{"formula": "reduced-density amorphous InGaZnO₄ (ρ = 5.24 g cm⁻³)", "case": "Ga atom (bonded to 4 O; 3.94 Å from the defect) at interstitial H (charge -1; as a hydroxyl; nearest metals Zn at 2.4 Å, Zn at 2.4 Å, Ga at 2.7 Å, In at 3.0 Å and Zn at 3.4 Å)", "xc": "HSE06 on r2SCAN geometries", "remark": "such values missed their lab check; a learned potential made the glass; metals trap two of the electrons, and in HSE06 such forms are almost never as stable as charge +1; includes a lasting rearrangement of the glass; the sign means little, as η is near 1", "⁷¹Ga quadrupolar coupling constant C_Q [MHz]": -20.4}